Computed values

orthorhombic AlGa<sub>3</sub>Sb<sub>2</sub>As<sub>2</sub> (space group Amm2)
functional: r2SCANh
remark: doubtful: it includes the strain energy of another functional's geometry
energy of mixing from Ga3AlSb4 and Ga3AlAs4 in the Amm2 structure: 38.68 meV/atom